Calculated properties

Cr dissolved in molybdenum mononitride (No. 62) (rich limits set by the pure elements or spontaneous vacancies, ignoring other compounds) was studied in PBEsol on r2SCAN geometries (remark: the same calculation in r2SCAN missed its lab check; the perfect host can distort, which makes this less sure; this route is in doubt), where its equilibrium activation energy of diffusion by Mo vacancies, from its most stable site (Mo-rich) equals 3.66 eV and its equilibrium activation energy of diffusion by Mo vacancies, from its most stable site (N-rich) equals 2.59 eV. Within PBEsol on r2SCAN geometries, dissolved Li in Mo2C (Pbcn) (rich limits set by the pure elements or spontaneous vacancies, ignoring other compounds) (remark: the same calculation in r2SCAN missed its lab check) is found to have an equilibrium activation energy of diffusion by Mo vacancies, from its most stable site (Mo-rich) of 5.63 eV and an equilibrium activation energy of diffusion by Mo vacancies, from its most stable site (C-rich) of 5.33 eV. Within r2SCAN meta-GGA, Ga dissolved in molybdenum monocarbide (No. 187) (rich limits set by the pure elements or spontaneous vacancies, ignoring other compounds) (remark: this method missed its lab check; this route is in doubt) is found to have an equilibrium activation energy of diffusion by Mo vacancies, from its most stable site (Mo-rich) of 8.10 eV and an equilibrium activation energy of diffusion by Mo vacancies, from its most stable site (C-rich) of 7.67 eV. Within optB86b-vdW on r2SCAN geometries, dissolved Ti in Mo3Si (Pm-3n) (rich limits set by the pure elements or spontaneous vacancies, ignoring other compounds) (remark: the same calculation in r2SCAN missed its lab check) is found to have an equilibrium activation energy of diffusion by Mo vacancies, from its most stable site (Mo-rich) of 5.22 eV and an equilibrium activation energy of diffusion by Mo vacancies, from its most stable site (Si-rich) of 4.82 eV.